Calculated properties

When the reaction Si-CH3 + H2 → Si-H + CH4 of one molecule with one Si-CH3 bond in organosilicate glass (SiCOH) with one methyl group to each Si (modelled as Si22C22O33H66) (at one 1.86 Å bond picked for a low transition state, with the attacked Si bonded to 2 O and 2 C, and the leaving C to 3 H and 1 Si at angles of 110°, 111° and 112° to the bond) is calculated with transition-state theory on r2SCAN+rVV10 (remark: not checked against measurements; the glass is a bond-switching model; other bonds change too; no tunnelling or back reaction), the log₁₀ A (pre-exponential factor A in s⁻¹, with zero-point correction, 900 °C) is 10.2.
When CH3I adsorbed on NiAl(110) exposing both Al and Ni atoms is calculated with rev-vdW-DF2, the change in zero-point vibrational energy (ZPVE) upon adsorption is 0.01 eV, the net atoms-in-molecules (AIM) charge of the adsorbate is 0.06 e, the work function change upon adsorption at one adsorbate per 0.94 nm² is -0.81 eV and the highest harmonic vibrational frequency of the adsorbate is 3107 cm-1.
We ran rev-vdW-DF2 on solid Ni(C12H28NP2STe)2 (C12H28NP2STe has SMILES CC(C)P(=S)(N=P([Te-])(C(C)C)C(C)C)C(C)C) (molecular solid, space group: P-1, formula units per primitive cell: 1) and found that its mass per unit volume is 1.681 g/cm³ and its lowest non-acoustic phonon frequency at the Gamma point is 39 cm-1.
When the polar Pca2₁ phase of Hf0.5Zr0.5O2 with 6.25 cat.% Y and compensating vacancies on 1.56% of O sites ((001) film, -1% biaxial strain, Hf15Zr15Y2O63 SQS cell, homogeneous polarization switching with polar and spacer layers interchanged) is calculated with r2SCAN+rVV10 (remark: not checked against measurements), the polarisation switching barrier is 51.7 meV per formula unit, the total energy change on polarization reversal with the dopant configuration frozen is 20.7 meV per formula unit and the P_s = ΔP/2 along the c axis is 51.5 μC/cm².
When atomic O on O-precovered Rh(111) (7.9 O/nm²) (surface cell area 1.01 nm²) is calculated with rev-vdW-DF2, the net atoms-in-molecules (AIM) charge of the adsorbate is -0.67 e, the work function shift upon adsorption is 0.07 eV and the highest harmonic vibrational frequency of the adsorbate is 504 cm-1.
We ran LAK on r2SCAN geometries on an In atom (bonded to 6 O; 2.78 Å from the defect) at interstitial H (charge -1; as a hydroxyl; nearest metals In at 2.5 Å, In at 2.6 Å, In at 2.7 Å, Zn at 2.8 Å and In at 2.8 Å) in amorphous oxide with a metal composition of In:Ga:Zn = 3:1:1 (remark: such values missed their lab check, which had only other elements; a learned potential made the glass; metals trap two of the electrons, and in HSE06 such forms are almost never as stable as charge +1; includes a lasting rearrangement of the glass) and found that its ¹¹⁵In NQCC (C_Q) is -240 MHz.
When the magnesium–fluorine complex (Mg_Al–F_O) in alpha-Al2O3 (charge 0, atom: Mg with 5 O at 1.93 to 2.07 Å and 1 F at 1.98 Å, part of the defect) is calculated with PBEsol ΔSCF on r2SCAN geometries (remark: such values missed their lab check, which had only other elements; the frozen core may make Mg's shifts 10 to 20% too large), the Mg 2p binding energy minus that of magnesium substituting for aluminum in charge state -1 is 0.83 eV.
We ran rev-vdW-DF2//r2SCAN+rVV10 on the reaction Ru(tmm)(CO)3 → C7H5O3Ru* + H* (by C-H scission; Ru(tmm)(CO)3 = tricarbonyl(trimethylenemethane)ruthenium) at a full inhibitor layer of HCOOH (bound by HCOOH → CHO2* + ½ H2; 7.6 per nm²) on clean (0001) surface of ruthenium (1.57 nm² supercell) (remark: not checked against measurements; the inhibitors move aside, over an unknown barrier) and found that its E(adsorbed products) − E(separated reactants) is 2.48 eV.